Computed values

r²SCAN gives Cu9YLa2 in R-3m, no. 166 a Vzz at the La nucleus of -8.01 ×10²¹ V/m², an asymmetry parameter of the electric field gradient at La of 0.00, a magnitude of e²qQ/h at the La site of 39.9 MHz, a highest zero-field quadrupole resonance frequency of the La nuclei of 8.55 MHz, a Vzz at the Y nucleus of 7.83 ×10²¹ V/m² and an asymmetry parameter of the electric field gradient at Y of 0.00.